Simulation summary

Formula & Space group & Method & Remark & Result \\
\hline
Cu7Ru & No. 123 & LDA & - & density of electronic states g(E) within roughly 0.2 eV on either side of the Fermi level 0.764 states/eV per atom \\
ilmenite-type MnSnO3 & R-3 & LDA & not the ground state & density of electronic states g(E) within roughly 0.2 eV on either side of the Fermi level 0.311 states/eV per atom; spin polarization P close to the Fermi level 99.98 %; largest single-site spin moment (m_max) 4.422 μB \\
SbTe5 & P2/m & HSEsol & doubtful: the k-mesh, or the interpolation on it, may be too coarse & density of electronic states g(E) within roughly 0.2 eV on either side of the Fermi level 0.349 states/eV per atom \\
Zr2N & I41/amd & LDA & - & density of electronic states g(E) within roughly 0.2 eV on either side of the Fermi level 0.417 states/eV per atom \\